formula, space group, system, theory, remark, result
unsupported 8-cation-layer ZrO₂ (110) slab cleaved from the monoclinic P21/c phase, -, NH₃ coverage of 3 per 39 Å² on each side, r2SCAN+rVV10, not checked against measurements; some molecules are loosely bound and turn easily; sensitive to the arrangement of H; the k-mesh can miss a band edge, "electron affinity from the bulk CBM, averaged over both surfaces 1.40 eV"
bulk crystalline Y₂O₃, Ia-3, etch reaction 1/2 Y2O3(s) + 3 HCl(g) + CO(g) → YCl3(CO)(g) + 1.5 H2O(g), ωB97M-V//r2SCAN+rVV10, only r2SCAN+rVV10 has a lab check's verdict, ΔE_rxn per atom removed (overall reaction) 0.74 eV
non-crystalline SiO₂, -, "reaction Si-O + H2O → Si-OH + H-O of one molecule with one Si-O bond, averaged over 3 representative bonds", r2SCAN on r2SCAN+rVV10 geometries, the same calculation in r2SCAN+rVV10 missed its lab check on reaction energies; a learned potential made the glass, "reaction energy ΔE referenced to the isolated molecule and the bare glass, negative if favorable 0.68 eV"
Si, -, "substitutional N neighboring substitutional Ge, charge -1, atom: N with 3 Si at 1.83 Å, part of the defect", PBEsol ΔSCF on r2SCAN geometries, such values missed their lab check; one k-point can split like atoms by about 0.3 eV, ΔEB(N 1s) relative to N_Si (q = -1) 0.00 eV
amorphous indium gallium zinc oxide with an atomic ratio of In:Ga:Zn = 2:1:2, -, "11 O atoms (those within 4 Å of the defect) at an O vacancy (charge +2; the missing O was bonded to 2 In and 2 Zn; nearest metals In at 2.4 Å, Zn at 2.7 Å, In at 2.8 Å, Zn at 3.2 Å and In at 3.6 Å)", DFT (r2SCAN), "not checked against measurements; a learned potential made the glass; includes a lasting rearrangement of the glass; without the cell's charged background, about 0.2 eV higher per unit of positive charge", average initial-state O 1s core-level binding energy shift relative to the same atoms in the defect-free structure 0.06 eV
short-circuited Ru(0001)/Hf₀.₅Zr₀.₅O₂(111)/Ru(0001) capacitor with a polar Pca2_1 film, -, "6 cation planes thick, ordered alloy, hcp Ru strained to fit the film, abrupt single-domain model, polarization counted from cubic fluorite, polarized from bottom to top, with one O vacancy just above cation plane 1 from the bottom (by its place in the cubic fluorite), on a site that is fourfold in the bulk, one per 45 Å², neutral cell", r2SCAN+rVV10, not checked against measurements, vacancy–Zr NN distance in the optimized structure 2.20 Å; vacancy–O NN distance in the optimized structure 2.05 Å; vacancy–Hf NN distance in the optimized structure 2.32 Å
CHOH(ads) on PhEt/Ru(0001) (PhEt coverage 1.3 nm⁻²), -, "1.59 nm² cell, PhEt: ethylbenzene", RPBE//rev-vdW-DF2, the same calculation in rev-vdW-DF2 missed its lab check on clean surfaces; an adsorbed state may be short-lived; the clean surface's cell may differ in width, coverage-induced change in adsorption energy from the clean surface (positive if weaker) 0.37 eV
fragmentation of gaseous W(NH₂) into W⁻ and NH₂ upon electron attachment, -, -, r2SCAN-D4//ωB97X-D3(BJ), not checked against measurements; a ground state's spin is unsure, 0 K thermochemical threshold energy 2.62 eV
the reaction Co(Me-amd)2* → Co(CH3NC(CH3)NCH2)(Me-amd)* + H* on Co/Si-terminated CoSi(100), -, "Me-amd: N,N'-dimethylacetamidinate", harmonic transition-state theory on optB88-vdW//rev-vdW-DF2, "the same calculation in rev-vdW-DF2 missed its lab check on barriers; the barrier may be too low, as DFT didn't follow the whole path", "log10 of the forward rate constant in s⁻¹ at 200 °C 4.8; log10 of the forward rate constant in s⁻¹ at 300 °C 6.2; log10 of the forward rate constant in s⁻¹ at 400 °C 7.2; log10 kb (s⁻¹ per site, unit coverages) at 300 °C 8.1; log10 of the reaction probability per incident gas molecule at 300 °C 0.0"
the reaction Ti(NH)F3* → Ti(NH)F2* + F* on N/Ti-terminated TiN(100), -, -, optB88-vdW//rev-vdW-DF2, the same calculation in rev-vdW-DF2 missed its lab check, "intrinsic activation energy of the surface step, from the adsorbed reactant 1.62 eV"
trigonal Pd₂Al₃, P-3m1, "random distribution of Pd on the Al sublattice, 6.0 defects per 100 lattice sites, i.e. 10% of the Al sublattice", DFT (PBEsol), -, calculated density 6.67 g/cm³; (V − V_perfect)/V_perfect at equal number of lattice sites (uncertainty ≥ 0.5 pp) 0.2 %
clean W(110) surface, -, "MoCl5 adsorbed on a full inhibitor layer of diethyl sulfide (bound by Et2S → C2H5S* + C2H5*; 2.7 per nm²), less one molecule per cell,, 1.48 nm² of surface per supercell", transition-state theory on r2SCAN+rVV10, "not checked against measurements; the inhibitors move aside, over an unknown barrier; with estimated vibrations", "kB T² d ln k_des/dT for molecular desorption at 400 °C 5.89 eV; log10 of the pre-exponential for desorption of the adsorbed molecule without reaction, in s⁻¹, at 400 °C 17.7; log10[k_des,mol (s⁻¹)] at 250 °C -39.1; log10[k_des,mol (s⁻¹)] at 400 °C -26.4; log10[k_des,mol (s⁻¹)] at 550 °C -18.4"
"InGaZnO₄ (amorphous, low density, 5.53 g/cm³)", -, "Zn atom (bonded to 4 O; 3.76 Å from the defect) at interstitial H (charge -1; as H on metal; nearest metals In at 1.9 Å, In at 2.0 Å, In at 3.6 Å, In at 3.7 Å and In at 3.7 Å)", DFT (r2SCAN), "not checked against measurements; a learned potential made the glass; usually not the lowest form at this charge; without the cell's charged background, about 0.2 eV higher per unit of positive charge; with the core hole its sign may differ", initial-state Zn 1s binding energy relative to the average for zinc in the defect-free film 0.30 eV; initial-state chemical shift of the Zn 1s XPS binding energy from the same atom's defect-free value 0.03 eV
C36 NbZn₂, -, -, r2SCAN+rVV10//rev-vdW-DF2, not checked against measurements, ΔEf -0.24 eV/atom
amorphous indium gallium zinc oxide with an atomic ratio of In:Ga:Zn = 2:3:1, -, "O atom (bonded to 1 In and 2 Ga at 1.84 to 2.18 Å) (the lower in coupling of 2 such), quenched, defect-free, sample ID 2", r2SCAN with semicore states, such values missed their lab check; a learned potential made the glass, electric quadrupole coupling constant C_Q of the O-17 nucleus 5.12 MHz
SiF₂(NH₂) + F⁺ + 2e⁻ channel in the electron ionization of gas-phase SiF₃(NH₂), -, -, B2GP-PLYP-D3(BJ)//ωB97X-D3(BJ), not checked against measurements, 0 K thermochemical threshold energy 24.33 eV
amorphous indium gallium zinc oxide with an atomic ratio of In:Ga:Zn = 1:1:4, -, "Ga atom (bonded to 4 O; 3.56 Å from the defect) at interstitial H (charge -1; as H on metal; nearest metals Zn at 1.7 Å, In at 1.9 Å, Zn at 2.5 Å, In at 2.9 Å and Zn at 3.2 Å)", DFT (r2SCAN), such values missed their lab check; a learned potential made the glass; usually not the lowest form at this charge, ⁷¹Ga quadrupolar coupling constant C_Q 11.8 MHz; quadrupolar asymmetry 0.73
zinc-blende SiGe, -, "interstitial Si, an ordered alloy, charge -1, spin 1/2, about C1 symmetry, nucleus: Si with 1 Si at 2.35 Å and 3 Ge at 2.41 Å, 4.34 Å from the atom with the most spin", r2SCAN on HSE06 geometries, the state is in doubt; probably depends on the cell's size, atomic spin population (Voronoi partitioning) 0.037 electrons
SiHF_ads → SiF_ads + H_ads on silicon-terminated CoSi₂(111), -, -, RPBE//rev-vdW-DF2, -, "intrinsic activation energy of the surface step, from the adsorbed reactant 0.96 eV"
gaseous Ta(O)H(OiPr)2⁻, -, "doublet, anion of: hydridodiisopropoxooxotantalum", ωB97X-D3(BJ), the ion is at best metastable, Hirshfeld ρs of the terminal O at the central Ta 0.01; Hirshfeld ρs of the terminal H at the central Ta 0.04; lowest Hirshfeld spin population on one isopropoxo ligand 0.06; highest Hirshfeld spin population on one isopropoxo ligand 0.08
amorphous Si2N2O, -, "reaction Si-O + NH3 → Si-NH2 + H-O of one molecule with one Si-O bond, at one 1.63 Å bond picked for a low transition state, with the attacked Si bonded to 3 O and 1 N, and the leaving O to 2 Si at an angle of 120° to the bond", PBE0-D3(BJ) on r2SCAN+rVV10 geometries, "barely checked against measurements; a learned potential made the glass; probably about 0.2 eV too low, to judge by coupled cluster on molecules; the attacked bond doesn't fully break", relative TS energy ΔETS (w.r.t. the gas-phase reactant and guest-free glass) 0.24 eV; activation energy relative to the molecule's lowest-energy state next to the bond 1.28 eV
"free-standing wz-AlN(11-20) (bulk space group P6_3mc, thickness of 10 cation layers)", -, "-2% equibiaxial strain, adsorbate-free", r2SCAN+rVV10, this method missed its lab check, "cation interlayer relaxation Δd_1,2 vs. bulk (counted from the surface inward, top and bottom averaged) -13.1 %; cation interlayer relaxation Δd_2,3 vs. bulk (counted from the surface inward, top and bottom averaged) 3.4 %; cation interlayer relaxation Δd_3,4 vs. bulk (counted from the surface inward, top and bottom averaged) -0.9 %; cation interlayer relaxation Δd_4,5 vs. bulk (counted from the surface inward, top and bottom averaged) 0.4 %; cation interlayer relaxation Δd_5,6 vs. bulk (counted from the surface inward, top and bottom averaged) -0.2 %"
ReO₂⁻ formation by gas-phase elimination of atomic H from ReO₂H⁻, -, -, ωB97M-V//ωB97X-D3(BJ), not checked against measurements, ΔE_diss(0 K) 3.31 eV
m-HfO₂, -, "interstitial H neighboring substitutional N on the O site, oxygen site having 3 hafnium neighbours, mean distance 2.08 Å, excess of spin-up over spin-down worth 0 μB at charge +2 and 1 μB at charge +1", DD-r2SCAN, a lower electronic state was found; one charge is never the lowest (negative U); such values missed their lab check, "Franck–Condon energy EFC in final charge state +2, from the ground-state geometry of initial charge state +1 3.08 eV; Franck–Condon energy EFC in final charge state +1, from the ground-state geometry of initial charge state +2 3.83 eV"
"gallium zinc oxide (amorphous, 1 Ga per 5 Zn)", -, "Ga atom (neighbours O at 1.82, 1.82 and 1.83 Å; nearest metal Ga at 2.90 Å; 1.79 Å from the defect) at an O vacancy (charge +1; the missing O was bonded to 2 Ga and 1 Zn; nearest metals Ga at 1.8 Å, Ga at 2.0 Å, Zn at 2.6 Å, Zn at 3.0 Å and Zn at 3.4 Å)", DFT (r2SCAN), not checked against measurements; a learned potential made the glass; this method's Ga and In couplings were 30 to 70% too small in two measured radicals; the isotropic part lacks core polarization; this form is never the stable one in HSE06, ⁶⁹Ga isotropic hyperfine coupling constant 551 MHz; smallest-magnitude ⁶⁹Ga A-tensor principal value 504 MHz; ⁶⁹Ga hyperfine principal value (intermediate in magnitude) 507 MHz; principal value of A(⁶⁹Ga) with the largest magnitude 642 MHz
cubic Laves phase TaCr₂, -, DFT-r2SCAN optimised crystal structure, r2SCAN with spin–orbit coupling + Boltzmann transport with a constant relaxation time, the same calculation in r2SCAN missed its lab check on Hall coefficients for a constant mean free path, "ordinary RH (295 K, B → 0) 2.74 ×10⁻¹⁰ m³/C"
Al diffusion along the Σ3 (111)[1-10] symmetric tilt grain boundary in fcc Cu, -, -, DFT (r2SCAN), this method missed its lab check, "Arrhenius activation energy for diffusion along [1-10], including any point-defect formation term 1.90 eV; Arrhenius activation energy for diffusion along [11-2], including any point-defect formation term 1.90 eV; activation energy difference relative to bulk diffusion, along the easiest direction 0.01 eV; ΔQ + E_seg for the direction of lowest activation energy, with ΔQ = Qgb − Q_bulk 0.01 eV"
interstitial H in a non-crystalline In-Ga-Zn mixed oxide (In:Ga:Zn = 1:3:6 by moles of metal), -, averaged across samples, DFT (r2SCAN), "a learned potential made the glass; not checked against measurements; the RPA puts such levels lower in energy; some of its traps are shallow in r2SCAN, and may ionise in a larger cell", "depth of the thermodynamic transition level ε(+1/-1) below the CBM, using the most stable site for each charge -0.57 eV"
free-standing slab model of the anatase (I41/amd) TiO₂ (112) surface containing 6 cation layers, -, NH₃ coverage of 1 per 29 Å² on each side, LDA on r2SCAN+rVV10 geometries, not checked against measurements; these methods wrongly put other TiO2 phases below rutile, formation energy from bulk rutile (P42/mnm) and free NH₃ molecules at 0 K 22.0 meV per cation; parent-crystal energy referenced to the bulk P42/mnm rutile phase -35.8 meV per cation
intact Si–O bond near the amorphous La₂O₃/amorphous SiO₂ interface, -, "2.7 Å into the amorphous SiO2 from interface 1, total charge 0, reaction: Si-O + a free H atom → Si• + H-O", HSE06 + transition-state theory with a kT/h prefactor, "one path at one site in one model; an end point may not be fully relaxed; may include a change elsewhere in the stack; more than one step, with one saddle converged; not checked against measurements", log10 of the ZPE-corrected forward rate constant in s⁻¹ at 125 °C 9.6; log10 of the ZPE-corrected forward rate constant in s⁻¹ at 400 °C 11.2
CH₃CH(CH₃)NH₂(ads) on NiAl(110) with Al/Ni termination, -, -, detailed balance with unit sticking on rev-vdW-DF2, this method missed its lab check on binding energies, log10 of the desorption rate constant in s⁻¹ at 200 °C 5.6; log10 of the desorption rate constant in s⁻¹ at 300 °C 7.5; log10 of the desorption rate constant in s⁻¹ at 400 °C 8.8
"gallium zinc oxide (amorphous, 5 Ga per 1 Zn)", -, "O atom (bonded to 2 Ga and 1 Zn; 3.81 Å from the defect) at interstitial H (charge -1; as a hydroxyl; nearest metals Ga at 2.6 Å, Zn at 2.7 Å, Ga at 3.1 Å, Ga at 3.2 Å and Ga at 3.3 Å)", LAK on r2SCAN geometries, "such values missed their lab check; a learned potential made the glass; metals trap two of the electrons, and in HSE06 such forms are almost never as stable as charge +1; includes a lasting rearrangement of the glass", electric quadrupole coupling constant C_Q of the O-17 nucleus 5.15 MHz